Relaxed structures from a DFT study of these cases:
- tricarbonyl(cycloheptatriene)molybdenum adsorbed on a full inhibitor layer of pyridine (bound by pyridine → C5H4N* + ½ H2; 4.7 per nm²) on bare W(110)
- the reaction Mo(cht)(CO)3 → Mo(cht)(CO)2* + CO* (Mo(cht)(CO)3 = tricarbonyl(cycloheptatriene)molybdenum) at a full inhibitor layer of pyridine (bound by pyridine → C5H4N* + ½ H2; 4.7 per nm²) on bare W(110)
- the reaction [C5H4N]* + Mo(cht)(CO)3 → [C5H4N]Mo(cht)(CO)2* + CO (Mo(cht)(CO)3 = tricarbonyl(cycloheptatriene)molybdenum) at a full inhibitor layer of pyridine (bound by pyridine → C5H4N* + ½ H2; 4.7 per nm²) on bare W(110)
- the reaction Mo(cht)(CO)3 → C10H7MoO3* + H* (by C-H scission; Mo(cht)(CO)3 = tricarbonyl(cycloheptatriene)molybdenum) at a full inhibitor layer of pyridine (bound by pyridine → C5H4N* + ½ H2; 4.7 per nm²) on bare W(110)
- tricarbonyl(cycloheptatriene)molybdenum adsorbed on a full inhibitor layer of pyridine (bound by pyridine → C5H4N* + ½ H2; 4.7 per nm²), less one molecule per cell, on bare W(110)
- the reaction Mo(cht)(CO)3 → C10H7MoO3* + H* (by C-H scission; Mo(cht)(CO)3 = tricarbonyl(cycloheptatriene)molybdenum) at a full inhibitor layer of pyridine (bound by pyridine → C5H4N* + ½ H2; 4.7 per nm²), less one molecule per cell, on bare W(110)
- the reaction [C5H4N]* + Mo(cht)(CO)3 → [C5H4N]Mo(cht)(CO)2* + CO (Mo(cht)(CO)3 = tricarbonyl(cycloheptatriene)molybdenum) at a full inhibitor layer of pyridine (bound by pyridine → C5H4N* + ½ H2; 4.7 per nm²), less one molecule per cell, on bare W(110)
- the reaction Mo(cht)(CO)3 → Mo(cht)(CO)2* + CO* (Mo(cht)(CO)3 = tricarbonyl(cycloheptatriene)molybdenum) at a full inhibitor layer of pyridine (bound by pyridine → C5H4N* + ½ H2; 4.7 per nm²), less one molecule per cell, on bare W(110)

They can include metastable forms and reference structures, such as a clean host or a free molecule. Learned potentials proposed many of the starting structures, and made any amorphous part.

A slab (C45H36MoN7O3W84), relaxed in r2SCAN+rVV10 with the first 42 atoms held:
176
Lattice="12.9382 0 0 -5.9863 11.47 0 0 0 30" pbc="T T F"
W 3.862 0.273 6
W 11.586 0.819 6
W 6.373 1.365 6
W 1.159 1.912 6
W 8.883 2.458 6
W 3.669 3.004 6
W -1.545 3.55 6
W 6.179 4.096 6
W 0.965 4.643 6
W 8.69 5.189 6
W 3.476 5.735 6
W -1.738 6.281 6
W 5.986 6.827 6
W 0.772 7.374 6
W 8.497 7.92 6
W 3.283 8.466 6
W -1.931 9.012 6
W 5.793 9.558 6
W 0.579 10.104 6
W -4.635 10.651 6
W 3.09 11.197 6
W 0 0 8.235
W 7.724 0.546 8.235
W 2.51 1.092 8.235
W 10.235 1.639 8.235
W 5.021 2.185 8.235
W -0.193 2.731 8.235
W 7.531 3.277 8.235
W 2.317 3.823 8.235
W 10.042 4.37 8.235
W 4.828 4.916 8.235
W -0.386 5.462 8.235
W 7.338 6.008 8.235
W 2.124 6.554 8.235
W -3.09 7.101 8.235
W 4.635 7.647 8.235
W -0.579 8.193 8.235
W 7.145 8.739 8.235
W 1.931 9.285 8.235
W -3.283 9.832 8.235
W 4.441 10.378 8.235
W -0.772 10.924 8.235
W 3.272 8.478 10.448
W 5.801 9.546 10.439
W -4.63 10.624 10.446
W 3.857 0.271 10.479
W 11.577 0.814 10.485
W 6.366 1.362 10.487
W 1.162 1.897 10.47
W 8.87 2.453 10.474
W 3.686 3.037 10.47
W -1.543 3.542 10.482
W 6.204 4.103 10.481
W 0.976 4.625 10.451
W 8.708 5.188 10.463
W 3.477 5.751 10.495
W -1.738 6.279 10.473
W 5.996 6.826 10.489
W 0.77 7.382 10.471
W 8.5 7.925 10.471
W -1.911 9.006 10.469
W 0.573 10.112 10.481
W 3.097 11.189 10.461
W 2.5 1.091 12.581
W 2.284 3.783 12.632
W -0.371 5.451 12.609
W 4.647 7.703 12.65
W 6.921 11.459 12.637
W 7.818 0.527 12.69
W 10.26 1.674 12.694
W 5.045 2.182 12.655
W -0.191 2.787 12.683
W 7.542 3.267 12.655
W 9.975 4.386 12.664
W 4.842 4.894 12.747
W 7.273 6.006 12.704
W 2.143 6.568 12.67
W -3.123 7.122 12.654
W -0.586 8.214 12.661
W 7.129 8.749 12.696
W 1.884 9.261 12.683
W -3.258 9.861 12.722
W 4.455 10.379 12.666
W -0.83 10.9 12.687
C -1.357 6.557 14.194
N 5.538 0.846 14.338
C 6.784 1.59 14.279
N -2.583 5.79 14.323
C -0.247 1.145 14.427
C 3.497 4.512 14.422
N 2.35 5.31 14.443
N 11.527 1.937 14.457
C 6.036 6.038 14.549
N 4.99 6.965 14.591
C 2.394 10.265 14.554
C -3.934 9.42 14.718
N 3.75 10.551 14.68
N 7.663 9.12 14.758
H -0.026 7.889 15.28
C -0.948 7.314 15.351
H 3.938 0.197 15.493
C 7.27 2.114 15.523
H 8.231 2.619 15.5
H 4.654 3.111 15.536
H 10.345 3.286 15.511
C 1.5 5.233 15.521
H 0.615 5.843 15.464
H 1.441 0.49 15.592
C 4.888 0.71 15.556
C 0.531 1.08 15.62
C 11.206 2.637 15.598
C 3.75 3.696 15.551
H 8.86 5.099 15.572
C 9.733 5.733 15.553
H 3.465 7.886 15.648
H 0.556 10.089 15.637
C 4.315 7.22 15.74
C 1.617 10.293 15.724
H 7.086 4.611 15.75
C 6.368 5.417 15.772
H 5.937 8.841 15.838
C 6.992 9.052 15.912
H -2.211 9.748 15.949
C 4.291 10.849 15.873
H 5.349 11.075 15.877
C -3.277 9.574 15.95
C -1.608 7.227 16.542
C 1.777 4.482 16.624
C 5.411 1.16 16.724
C 6.635 1.888 16.711
C 2.935 3.688 16.653
C -2.752 6.39 16.651
C 0.11 1.664 16.785
C -1.046 2.479 16.765
C 4.705 6.678 16.941
C 5.77 5.768 16.963
C 2.176 10.577 16.959
C 3.539 10.864 17.032
C 7.604 9.253 17.136
C -3.965 9.509 17.152
O 1.672 7.582 17.432
H -1.253 7.778 17.405
H 3.179 3.075 17.513
H 1.078 4.51 17.45
H 4.881 0.966 17.648
H 7.076 2.229 17.641
H 9.638 6.3 17.581
H 0.675 1.533 17.701
H -1.388 3.003 17.65
H 4.159 6.938 17.839
H 6.074 5.295 17.89
H 1.561 10.585 17.852
H 7.014 9.202 18.043
H 4.017 11.105 17.973
H -3.436 9.66 18.088
C 1.238 7.679 18.496
H -1.157 5.55 18.83
O -1.156 10.274 19.25
H 0.652 4.188 19.556
C -0.582 9.341 19.634
C -0.79 5.732 19.834
H -2.444 6.998 20.213
Mo 0.455 7.822 20.296
C 0.283 4.815 20.367
H 2.433 5.355 20.607
C -1.527 6.59 20.628
C 1.8 9.202 20.696
C 1.431 5.613 20.931
O 2.565 10.052 20.877
H -0.129 4.14 21.128
C -1.138 7.136 21.895
C 1.317 6.451 22.023
H -1.868 7.772 22.381
H 2.233 6.77 22.509
C 0.124 7.07 22.517
H 0.235 7.661 23.418

A slab (C45H36MoN7O3W84), relaxed in r2SCAN+rVV10 with the first 42 atoms held:
176
Lattice="12.9382 0 0 -5.9863 11.47 0 0 0 30" pbc="T T F"
W 3.862 0.273 6
W 11.586 0.819 6
W 6.373 1.365 6
W 1.159 1.912 6
W 8.883 2.458 6
W 3.669 3.004 6
W -1.545 3.55 6
W 6.179 4.096 6
W 0.965 4.643 6
W 8.69 5.189 6
W 3.476 5.735 6
W -1.738 6.281 6
W 5.986 6.827 6
W 0.772 7.374 6
W 8.497 7.92 6
W 3.283 8.466 6
W -1.931 9.012 6
W 5.793 9.558 6
W 0.579 10.104 6
W -4.635 10.651 6
W 3.09 11.197 6
W 0 0 8.235
W 7.724 0.546 8.235
W 2.51 1.092 8.235
W 10.235 1.639 8.235
W 5.021 2.185 8.235
W -0.193 2.731 8.235
W 7.531 3.277 8.235
W 2.317 3.823 8.235
W 10.042 4.37 8.235
W 4.828 4.916 8.235
W -0.386 5.462 8.235
W 7.338 6.008 8.235
W 2.124 6.554 8.235
W -3.09 7.101 8.235
W 4.635 7.647 8.235
W -0.579 8.193 8.235
W 7.145 8.739 8.235
W 1.931 9.285 8.235
W -3.283 9.832 8.235
W 4.441 10.378 8.235
W -0.772 10.924 8.235
W 3.272 8.478 10.448
W 5.801 9.547 10.441
W -4.631 10.624 10.446
W 3.856 0.272 10.478
W 11.577 0.813 10.485
W 6.367 1.362 10.487
W 1.162 1.898 10.471
W 8.871 2.453 10.474
W 3.686 3.038 10.471
W -1.542 3.542 10.483
W 6.204 4.103 10.481
W 0.976 4.625 10.452
W 8.708 5.188 10.463
W 3.477 5.751 10.494
W -1.739 6.279 10.474
W 5.997 6.827 10.49
W 0.769 7.382 10.471
W 8.499 7.925 10.472
W -1.912 9.006 10.468
W 0.571 10.112 10.477
W 3.098 11.188 10.46
W 2.5 1.093 12.581
W 2.287 3.785 12.637
W -0.37 5.45 12.613
W 4.646 7.705 12.646
W 6.919 11.458 12.64
W 7.818 0.527 12.686
W 10.258 1.671 12.693
W 5.046 2.182 12.654
W -0.191 2.786 12.684
W 7.542 3.268 12.656
W 9.976 4.386 12.664
W 4.842 4.893 12.745
W 7.271 6.007 12.706
W 2.141 6.567 12.673
W -3.124 7.119 12.653
W -0.588 8.215 12.659
W 7.13 8.75 12.703
W 1.881 9.26 12.681
W -3.259 9.863 12.718
W 4.454 10.381 12.672
W -0.829 10.9 12.684
C -1.353 6.554 14.196
N 5.541 0.845 14.334
C 6.794 1.578 14.28
N -2.58 5.789 14.324
C -0.253 1.144 14.429
C 3.493 4.524 14.423
N 11.52 1.935 14.458
N 2.356 5.335 14.461
C 6.028 6.045 14.548
N 4.984 6.975 14.59
C 2.393 10.216 14.565
C -3.933 9.435 14.716
N 3.747 10.508 14.693
N 7.67 9.117 14.768
C -0.964 7.34 15.34
H -0.052 7.932 15.257
H 3.917 0.237 15.476
C 4.88 0.724 15.547
C 7.283 2.093 15.528
H 8.247 2.59 15.508
H 4.654 3.109 15.513
H 10.343 3.292 15.507
C 3.757 3.704 15.545
H 0.642 5.888 15.512
H 1.437 0.494 15.594
C 0.528 1.086 15.621
C 11.205 2.644 15.595
H 8.872 5.091 15.58
C 1.53 5.278 15.561
C 9.735 5.738 15.555
H 3.462 7.9 15.643
H 0.551 10.044 15.647
C 4.31 7.231 15.738
C 1.616 10.227 15.739
H 7.082 4.622 15.752
C 6.363 5.427 15.772
H 5.965 8.801 15.87
C 7.015 9.034 15.931
C -3.266 9.606 15.94
H -2.203 9.798 15.923
C 4.289 10.796 15.888
H 5.343 11.04 15.892
C -1.641 7.278 16.524
C -2.767 6.419 16.645
C 5.402 1.166 16.718
C 6.64 1.871 16.713
C 2.964 3.706 16.662
C 1.817 4.517 16.657
C 0.115 1.683 16.783
C -1.041 2.498 16.76
C 4.701 6.69 16.938
C 5.767 5.781 16.964
C 2.178 10.483 16.978
C 7.639 9.241 17.148
C -3.938 9.529 17.149
C 3.542 10.78 17.051
H -1.324 7.871 17.374
H 3.214 3.09 17.518
H 1.139 4.537 17.499
H 4.859 0.995 17.636
H 7.079 2.206 17.646
H -1.375 3.034 17.64
H 9.622 6.341 17.575
H 0.686 1.562 17.696
H 4.16 6.952 17.838
H 6.075 5.317 17.894
H 0.866 7.629 17.924
H 1.557 10.496 17.868
H 4.025 11.021 17.99
H 7.069 9.161 18.065
H -3.405 9.678 18.083
H -0.537 5.839 18.588
C 0.983 7.263 18.938
H 2.71 8.486 19.134
C 0.162 6.223 19.326
O -0.609 10.83 19.502
C 2.219 7.686 19.69
H 2.933 6.854 19.762
O -3.552 7.491 19.877
C -0.627 9.767 19.956
C -2.438 7.655 20.146
C 0.022 5.679 20.645
H -0.647 4.832 20.74
Mo -0.586 7.954 20.732
C 1.853 8.188 21.063
H 2.263 9.14 21.379
C 0.523 6.199 21.851
C 1.285 7.398 22.043
C -1.449 8.675 22.347
H 0.192 5.698 22.753
H 1.311 7.765 23.064
O -1.997 9.083 23.278

A slab (C45H36MoN7O3W84), relaxed in r2SCAN+rVV10 with the first 42 atoms held:
176
Lattice="12.9382 0 0 -5.9863 11.47 0 0 0 30" pbc="T T F"
W 3.862 0.273 6
W 11.586 0.819 6
W 6.373 1.365 6
W 1.159 1.912 6
W 8.883 2.458 6
W 3.669 3.004 6
W -1.545 3.55 6
W 6.179 4.096 6
W 0.965 4.643 6
W 8.69 5.189 6
W 3.476 5.735 6
W -1.738 6.281 6
W 5.986 6.827 6
W 0.772 7.374 6
W 8.497 7.92 6
W 3.283 8.466 6
W -1.931 9.012 6
W 5.793 9.558 6
W 0.579 10.104 6
W -4.635 10.651 6
W 3.09 11.197 6
W 0 0 8.235
W 7.724 0.546 8.235
W 2.51 1.092 8.235
W 10.235 1.639 8.235
W 5.021 2.185 8.235
W -0.193 2.731 8.235
W 7.531 3.277 8.235
W 2.317 3.823 8.235
W 10.042 4.37 8.235
W 4.828 4.916 8.235
W -0.386 5.462 8.235
W 7.338 6.008 8.235
W 2.124 6.554 8.235
W -3.09 7.101 8.235
W 4.635 7.647 8.235
W -0.579 8.193 8.235
W 7.145 8.739 8.235
W 1.931 9.285 8.235
W -3.283 9.832 8.235
W 4.441 10.378 8.235
W -0.772 10.924 8.235
W 0.986 4.634 10.435
W 0.768 7.378 10.448
W 3.274 8.471 10.447
W 3.862 0.282 10.476
W 11.577 0.817 10.475
W 6.368 1.36 10.486
W 1.172 1.906 10.469
W 8.873 2.464 10.478
W 3.683 3.027 10.481
W -1.549 3.547 10.475
W 6.198 4.1 10.494
W 8.711 5.184 10.458
W 3.481 5.742 10.496
W -1.73 6.274 10.471
W 5.99 6.817 10.482
W 8.482 7.916 10.464
W -1.927 9.01 10.464
W 5.805 9.556 10.466
W 0.566 10.104 10.472
W -4.64 10.652 10.487
W 3.101 11.191 10.471
W 2.497 1.087 12.643
W 2.286 3.782 12.641
W -0.395 5.429 12.583
W 2.118 6.572 12.647
W -3.163 7.138 12.616
W 4.656 7.677 12.629
W -3.257 9.863 12.647
W 12.897 0.015 12.695
W 7.797 0.534 12.657
W 10.231 1.635 12.707
W 5.017 2.164 12.66
W -0.175 2.741 12.666
W 7.525 3.261 12.652
W 9.992 4.348 12.684
W 7.301 6.01 12.698
W -0.606 8.197 12.73
W 7.169 8.76 12.652
W 1.898 9.241 12.667
W 4.452 10.372 12.688
W -0.765 10.892 12.682
W 4.824 4.908 12.788
H -1.381 9.595 13.875
C 6.787 1.756 14.228
C -4.251 11.181 14.247
N 5.737 0.764 14.337
N -1.597 5.68 14.269
C -1.681 7.105 14.308
N -5.061 9.992 14.295
C 3.388 4.58 14.466
N 2.315 5.48 14.485
C 6.154 6.111 14.548
C -0.769 2.007 14.614
N 5.029 6.934 14.581
C 2.453 9.932 14.628
N 3.806 10.187 14.739
N 10.837 1.68 14.758
H -1.846 3.866 15.248
C -2.22 4.871 15.193
C -2.613 7.606 15.248
H 8.006 3.13 15.342
H -2.705 8.681 15.346
C 7.191 2.414 15.433
C 2.165 0.235 15.51
H 2.756 1.147 15.493
H 0.714 6.304 15.526
H 6.997 8.508 15.481
C 7.595 9.413 15.527
C 5.276 0.451 15.607
H 4.453 3.126 15.627
C 3.634 3.834 15.644
C 1.54 5.607 15.61
H -1.394 11.086 15.644
H 1.009 2.522 15.687
C 4.395 7.201 15.749
H 3.471 7.757 15.665
H 0.639 9.648 15.734
C -0.029 2.239 15.785
H 7.531 5.03 15.77
C 6.651 5.652 15.788
C 1.701 9.842 15.81
C 4.396 10.289 15.935
H 5.461 10.486 15.934
H 9.22 1.303 15.975
C 10.264 1.583 15.961
C 9.942 5.43 16.209
C -3.227 6.788 16.219
C 5.683 1.091 16.733
C 6.65 2.128 16.651
C -4.893 9.92 16.701
C -4.111 11.105 16.697
C 2.899 4.024 16.791
C 1.821 4.931 16.765
C -0.63 2.197 17.036
H 9.551 4.778 16.982
C 6.089 6.042 16.984
C 4.916 6.809 16.958
H 9.086 7.24 16.977
C 10.963 1.858 17.129
C 2.314 9.927 17.054
C 3.687 10.146 17.12
O -1.192 9.332 17.433
H 6.989 2.644 17.542
H 2.237 0.057 17.628
H 1.19 5.092 17.63
H 7.796 9.409 17.623
H 5.287 0.76 17.686
H 3.136 3.472 17.695
H -0.059 2.444 17.925
H 6.532 5.744 17.928
H 4.402 7.09 17.868
H 1.722 9.816 17.957
H 10.452 1.796 18.082
H 4.213 10.223 18.063
C -1.425 8.905 18.485
O -0.939 5.489 18.868
C -1.243 6.477 19.4
O 8.284 7.414 19.473
C -3.575 7.712 19.766
Mo -1.708 8.146 20.268
H 0.984 9.731 20.579
H -0.826 11.251 20.669
C 0.121 9.391 21.142
C -0.963 10.333 21.227
H 1.106 7.549 21.417
C 0.2 8.1 21.639
H -2.92 10.96 21.667
C -2.227 10.135 21.801
C -0.832 7.349 22.339
H -0.595 6.31 22.526
C -2.735 9.042 22.518
C -2.112 7.76 22.672
H -3.774 9.1 22.815
H -2.742 6.994 23.11

A slab (C45H36MoN7O3W84, net moment 0.8 μB), relaxed in r2SCAN+rVV10 with the first 42 atoms held:
176
Lattice="12.9382 0 0 -5.9863 11.47 0 0 0 30" pbc="T T F"
W 3.862 0.273 6
W 11.586 0.819 6
W 6.373 1.365 6
W 1.159 1.912 6
W 8.883 2.458 6
W 3.669 3.004 6
W -1.545 3.55 6
W 6.179 4.096 6
W 0.965 4.643 6
W 8.69 5.189 6
W 3.476 5.735 6
W -1.738 6.281 6
W 5.986 6.827 6
W 0.772 7.374 6
W 8.497 7.92 6
W 3.283 8.466 6
W -1.931 9.012 6
W 5.793 9.558 6
W 0.579 10.104 6
W -4.635 10.651 6
W 3.09 11.197 6
W 0 0 8.235
W 7.724 0.546 8.235
W 2.51 1.092 8.235
W 10.235 1.639 8.235
W 5.021 2.185 8.235
W -0.193 2.731 8.235
W 7.531 3.277 8.235
W 2.317 3.823 8.235
W 10.042 4.37 8.235
W 4.828 4.916 8.235
W -0.386 5.462 8.235
W 7.338 6.008 8.235
W 2.124 6.554 8.235
W -3.09 7.101 8.235
W 4.635 7.647 8.235
W -0.579 8.193 8.235
W 7.145 8.739 8.235
W 1.931 9.285 8.235
W -3.283 9.832 8.235
W 4.441 10.378 8.235
W -0.772 10.924 8.235
W 0.986 4.634 10.435
W 0.768 7.377 10.448
W 3.274 8.471 10.446
W 3.862 0.282 10.476
W 11.577 0.817 10.475
W 6.368 1.359 10.486
W 1.172 1.906 10.469
W 8.873 2.464 10.478
W 3.683 3.027 10.481
W -1.549 3.547 10.475
W 6.198 4.1 10.494
W 8.711 5.184 10.459
W 3.481 5.742 10.495
W -1.73 6.274 10.471
W 5.99 6.817 10.482
W 8.482 7.916 10.464
W -1.927 9.01 10.464
W 5.805 9.556 10.466
W 0.566 10.104 10.472
W -4.64 10.652 10.488
W 3.101 11.191 10.471
W 2.498 1.087 12.643
W 2.285 3.782 12.641
W -0.394 5.429 12.581
W 2.119 6.571 12.647
W -3.164 7.139 12.617
W 4.655 7.677 12.629
W -3.258 9.863 12.646
W 12.895 0.016 12.697
W 7.797 0.533 12.656
W 10.23 1.635 12.707
W 5.018 2.163 12.66
W -0.174 2.741 12.665
W 7.526 3.261 12.652
W 9.993 4.348 12.686
W 7.301 6.01 12.698
W -0.606 8.198 12.731
W 7.168 8.76 12.651
W 1.898 9.241 12.667
W 4.45 10.372 12.688
W -0.765 10.891 12.683
W 4.824 4.908 12.787
H -1.363 9.593 13.883
C 6.789 1.754 14.227
C -4.25 11.179 14.246
N 5.736 0.765 14.337
N -1.595 5.678 14.267
C -1.68 7.103 14.307
N -5.063 9.992 14.295
C 3.39 4.578 14.465
N 2.316 5.477 14.483
C 6.151 6.109 14.547
C -0.768 2.002 14.613
N 5.027 6.934 14.581
C 2.451 9.931 14.629
N 3.804 10.186 14.74
N 10.838 1.677 14.756
H -1.841 3.865 15.248
C -2.222 4.867 15.187
C -2.62 7.603 15.24
H 8.009 3.128 15.34
H -2.712 8.678 15.34
C 7.193 2.413 15.431
C 2.166 0.233 15.509
H 2.758 1.144 15.492
H 0.712 6.297 15.523
H 6.994 8.508 15.481
C 7.593 9.413 15.527
C 5.276 0.452 15.608
H 4.456 3.124 15.626
C 3.635 3.831 15.643
C 1.539 5.601 15.608
H -1.395 11.088 15.645
H 1.011 2.516 15.684
C 4.393 7.2 15.748
H 3.469 7.757 15.664
H 0.637 9.646 15.735
C -0.027 2.234 15.783
H 7.526 5.025 15.77
C 6.647 5.649 15.787
C 1.699 9.84 15.811
C 4.394 10.288 15.936
H 5.459 10.484 15.935
H 9.221 1.302 15.975
C 10.265 1.581 15.961
C 9.935 5.425 16.201
C -3.236 6.783 16.209
C 5.683 1.093 16.733
C 6.652 2.129 16.65
C -4.892 9.918 16.701
C -4.11 11.103 16.696
C 2.899 4.019 16.789
C 1.82 4.925 16.762
C -0.627 2.193 17.035
H 9.542 4.773 16.973
C 6.085 6.039 16.984
C 4.913 6.808 16.957
H 9.074 7.234 16.966
C 10.965 1.855 17.128
C 2.312 9.926 17.055
C 3.685 10.145 17.12
O -1.23 9.347 17.438
H 6.992 2.645 17.54
H 2.239 0.054 17.627
H 1.188 5.084 17.627
H 7.798 9.406 17.623
H 5.288 0.762 17.686
H 3.136 3.467 17.693
H -0.055 2.439 17.923
H 6.528 5.74 17.927
H 4.399 7.089 17.868
H 1.72 9.816 17.959
H 10.454 1.794 18.081
H 4.212 10.222 18.064
C -1.443 8.887 18.48
O -0.942 5.436 18.886
C -1.241 6.434 19.399
O 8.282 7.41 19.447
C -3.57 7.684 19.742
Mo -1.712 8.109 20.253
H 0.993 9.694 20.578
H -0.809 11.213 20.667
C 0.129 9.357 21.138
C -0.955 10.29 21.214
H 1.111 7.51 21.431
C 0.202 8.058 21.646
H -2.916 10.93 21.647
C -2.223 10.108 21.785
C -0.819 7.319 22.337
H -0.578 6.284 22.545
C -2.73 8.999 22.494
C -2.112 7.727 22.671
H -3.768 9.063 22.796
H -2.739 6.964 23.117

A slab (C45H36MoN7O3W84), relaxed in r2SCAN+rVV10 with the first 42 atoms held:
176
Lattice="12.9382 0 0 -5.9863 11.47 0 0 0 30" pbc="T T F"
W 3.862 0.273 6
W 11.586 0.819 6
W 6.373 1.365 6
W 1.159 1.912 6
W 8.883 2.458 6
W 3.669 3.004 6
W -1.545 3.55 6
W 6.179 4.096 6
W 0.965 4.643 6
W 8.69 5.189 6
W 3.476 5.735 6
W -1.738 6.281 6
W 5.986 6.827 6
W 0.772 7.374 6
W 8.497 7.92 6
W 3.283 8.466 6
W -1.931 9.012 6
W 5.793 9.558 6
W 0.579 10.104 6
W -4.635 10.651 6
W 3.09 11.197 6
W 0 0 8.235
W 7.724 0.546 8.235
W 2.51 1.092 8.235
W 10.235 1.639 8.235
W 5.021 2.185 8.235
W -0.193 2.731 8.235
W 7.531 3.277 8.235
W 2.317 3.823 8.235
W 10.042 4.37 8.235
W 4.828 4.916 8.235
W -0.386 5.462 8.235
W 7.338 6.008 8.235
W 2.124 6.554 8.235
W -3.09 7.101 8.235
W 4.635 7.647 8.235
W -0.579 8.193 8.235
W 7.145 8.739 8.235
W 1.931 9.285 8.235
W -3.283 9.832 8.235
W 4.441 10.378 8.235
W -0.772 10.924 8.235
W 6.36 1.39 10.441
W 1.166 1.912 10.444
W 6.219 4.091 10.432
W 0.98 4.623 10.441
W 3.878 0.273 10.455
W 11.59 0.819 10.473
W 8.895 2.47 10.516
W 3.67 3.012 10.456
W -1.557 3.554 10.464
W 8.722 5.2 10.466
W 3.467 5.731 10.489
W -1.748 6.264 10.486
W 5.989 6.829 10.511
W 0.755 7.378 10.453
W 8.486 7.92 10.512
W 3.269 8.468 10.475
W -1.937 8.995 10.487
W 5.779 9.524 10.466
W 0.582 10.123 10.475
W -4.636 10.638 10.48
W 3.103 11.205 10.461
W 5.029 2.221 12.603
W -0.201 2.747 12.619
W -0.296 5.44 12.587
W -0.524 8.203 12.623
W 1.928 9.298 12.623
W -3.228 9.888 12.635
W 4.397 10.403 12.649
W -0.784 10.906 12.638
W 6.92 11.417 12.609
W 7.7 0.572 12.663
W 2.487 1.147 12.667
W 10.24 1.635 12.744
W 7.516 3.299 12.667
W 4.828 4.878 12.658
W 7.328 5.989 12.682
W 2.16 6.564 12.655
W 2.337 3.84 12.79
W -3.085 7.145 12.813
W 4.599 7.671 12.763
W 7.109 8.762 12.773
W 10.014 4.371 12.856
N 5.741 0.823 14.265
C 0.633 1.117 14.268
C 6.705 1.891 14.262
C -1.001 6.56 14.256
C 2.636 11.001 14.272
N 9.882 0.204 14.414
C 10.001 3.15 14.475
C 4.1 5.446 14.529
N -2.259 5.885 14.465
N 3.348 6.627 14.5
N 5.951 7.86 14.486
C -3.41 8.612 14.483
N -4.64 9.269 14.513
N -0.181 2.217 14.619
C 6.776 6.74 14.587
C 2.011 1.126 14.783
C 0.395 3.46 14.776
C 2.625 2.418 14.921
C 1.825 3.614 14.953
H -0.253 4.217 15.209
H 0.749 7.291 15.226
H 2.423 0.293 15.331
H 1.073 9.966 15.34
H 3.611 2.479 15.365
C -0.228 6.881 15.411
H 4.844 9.344 15.392
C 2.07 10.388 15.429
H -1.462 11.033 15.395
C 5.204 0.403 15.474
C 6.998 2.483 15.533
H -1.54 8.541 15.519
H 6.958 10.463 15.546
C 10.507 0.195 15.639
H 7.729 3.281 15.558
H 2.142 4.438 15.571
H 2.433 8.148 15.56
C 5.493 8.51 15.595
C -2.566 8.846 15.593
C -5.042 9.938 15.633
H 11.435 0.752 15.674
O 10.127 2.915 15.663
C 2.907 7.186 15.668
H 5.061 4.041 15.843
C 4.394 4.892 15.803
C -2.684 5.735 15.758
H 9.315 5.23 15.867
C 7.085 6.318 15.9
H 7.618 5.391 16.029
C 2.723 10.399 16.631
C 5.484 1.005 16.656
C 6.392 2.091 16.689
C -0.672 6.661 16.688
C -3.002 9.443 16.75
C 3.977 11.039 16.725
H 0.367 1.963 16.82
C -4.292 9.978 16.777
C -1.971 6.137 16.851
C 3.075 6.584 16.88
C 5.812 8.113 16.857
C 3.859 5.408 16.951
C 6.628 6.98 17.013
H 0.318 4.229 17.47
H -0.042 6.891 17.541
H 2.265 9.971 17.515
H 5.014 0.638 17.56
H 6.619 2.593 17.62
H -2.336 9.538 17.601
H 5.406 8.65 17.704
H -4.676 10.483 17.653
H 4.504 11.065 17.664
C -0.064 2.147 17.797
H -2.417 6.003 17.825
H 2.678 7.055 17.77
H 4.077 4.953 17.912
H 12.556 0.096 17.967
H 6.877 6.605 17.997
Mo 10.422 2.819 18.092
C -0.178 3.536 18.14
C 8.977 4.014 18.323
C -0.489 1.046 18.477
C 8.977 1.607 18.536
O 8.053 4.711 18.527
O 8.153 0.921 18.991
C -0.88 4.105 19.208
H -0.847 5.188 19.268
C 11.961 1.014 19.895
H 11.514 0.037 20.092
C 10.912 2.079 20.145
C -1.766 3.467 20.114
H -0.137 1.117 20.596
H 10.578 4.123 20.742
H 10.122 1.785 20.828
